Compound	Space group	Method	Result
monoclinic Y6CO3N2	C2/m, No. 12	r2SCAN	Y 4d partial density of states at the Fermi level per eV per Y atom 0.33; C 2p partial density of states at the Fermi level per eV per C atom 0.065; O 2p partial density of states at the Fermi level per eV per O atom 0.042; N 2p partial density of states at the Fermi level per eV per N atom 0.041
monoclinic silver iridium fluoride Ag3IrF7	Cm, No. 8	HSE06	computed bandgap 1.71 eV
orthorhombic barium calcium aluminum silicide Ba2CaAlSi2	Ibam, No. 72	r2SCAN	Bader partial charge averaged over Ba sites 1.02 e; Bader partial charge averaged over Ca sites 1.26 e; Bader partial charge averaged over Al sites 1.36 e; Bader partial charge averaged over Si sites -2.33 e
tetragonal Fe-Ni-Ga compound Fe2Ni9Ga	P4/mmm, No. 123	r2SCAN	net magnetic moment μ 0.97 μB/atom
cubic lanthanum magnesium sulfide La6Mg23S	Fm-3m, No. 225	r2SCAN	density of electronic states at ε_F 0.72 per eV per atom
TiRh4	I4/m	HSE06	computed bandgap 0.00 eV
monoclinic Y3NTe3	P2_1/c, No. 14	r²SCAN+rVV10	n(Y 4d) per atom summed over filled states 1.7; band center ε_4d − E_VBM of occupied Y states -2.69 eV; n(N 2p) per atom summed over filled states 4.1; band center ε_2p − E_VBM of occupied N states -2.62 eV; n(Te 5s) per atom summed over filled states 1.7; band center ε_5s − E_VBM of occupied Te states -10.59 eV
rhombohedral barium copper gold silicide Ba2CuAu6Si	R-3m, No. 166	r2SCAN	zz component of the Ba electric-field-gradient tensor in its principal axis system -1.35 ×10²¹ V/m²; electric field gradient asymmetry η at the barium nucleus 0.02; size of the Ba NMR quadrupolar coupling C_Q 7.72 MHz; maximum barium nuclear quadrupole resonance (NQR) frequency 3.86 MHz; zz component of the Cu electric-field-gradient tensor in its principal axis system -2.97 ×10²¹ V/m²; electric field gradient asymmetry η at the copper nucleus 0.00
monoclinic K8O3Br2	C2/m, No. 12	r²SCAN+rVV10	Bader partial charge averaged over K sites 0.78 e; Bader partial charge averaged over O sites -1.50 e; Bader partial charge averaged over Br sites -0.86 e
orthorhombic Ba-Rh-Bi compound BaRhBi2	Cmcm, No. 63	r²SCAN+rVV10	real part of the dielectric function at 633 nm -0.74; imaginary permittivity ε″ at 633 nm 15
KTl2OsCl8	P2/m	r²SCAN+rVV10	NN Os–Cl separation 2.29 Å; NN Tl–Cl separation 2.88 Å; NN K–Cl separation 3.20 Å
tetragonal V-Co-Al compound V2Co9Al	P4/mmm, No. 123	r2SCAN	plasma frequency ω_p 3.46 eV; square root of the mean-square Fermi velocity 2.42 ×10⁵ m/s; electrical resistivity times electron MFP 11.5 ×10⁻¹⁶ Ω m²; plasma frequency along the direction where it is lowest 2.67 eV; largest intraband plasma frequency 3.79 eV; ρ_0λ along the best axis 9.18 ×10⁻¹⁶ Ω m²